1. unmodified copper (100), ordered monolayer of the thiol C12H26S (R-SH → RS* + ½ H2, R = dodecyl), Γ = 5.26 molecules nm⁻², 2/cell: optB88-vdW on rev-vdW-DF2 geometries (remark: not checked against measurements; noisy by about 0.05 eV) substrate workfunction (WF) before SAM deposition 4.85 eV
2. unmodified tungsten (110), ordered monolayer of the carboxylic acid C13H26O2 (R-COOH → RCOO* + ½ H2, R = dodecyl), Γ = 3.54 molecules nm⁻², 1/cell: BEEF-vdW on rev-vdW-DF2 geometries (remark: not checked against measurements) substrate workfunction (WF) before SAM deposition 5.06 eV